Computed values

DFT (r2SCAN) run on Mo4IrRhCu2 [P4/mmm] finished: electronic DOS in a window of about ±0.2 eV centered on the Fermi energy = 1.059 states/eV per atom, VRH shear modulus G = 64.12 GPa, polycrystalline Young's modulus (Hill) = 177.7 GPa, stiffness matrix element C11 = 296.5 GPa, stiffness matrix element C12 = 283.1 GPa, stiffness matrix element C13 = 199.2 GPa
PET-OMat-S (machine-learned potential) run on Ge6SSe2Te3 [C2/m], at 0.5 GPa finished: average volume per atom = 24.2 Å3/atom
DFT (PBEsol) run on Zr2VReGe2 [P-4m2] finished: computed band gap Eg = 0.00 eV
LAK run on antifluorite beryllium carbide finished: formation energy = -0.26 eV atom⁻¹ [experiment: formation enthalpy = -28 kcal/mol (298 K)]
SOGGA11 run on Fe5Co2Ni [P4/mmm] finished: electronic DOS in a window of about ±0.4 eV centered on the Fermi energy = 1.088 states/eV per atom, DOS spin polarization near EF = -46.64 %, maximum site-projected spin moment = 2.550 μB
DFT (r2SCAN) run on Ir4CuPd3 [Fmm2], on the lattice of Ir4CuNi3 finished: computed band gap Eg = 0.00 eV
hybrid DFT (HSE06) run on In5Ga2N7 [R3m] finished: computed band gap Eg = 0.89 eV
DFT-LDA run on ScTiRu [Pmmm] finished: electronic DOS in a window of about ±0.4 eV centered on the Fermi energy = 0.958 states/eV per atom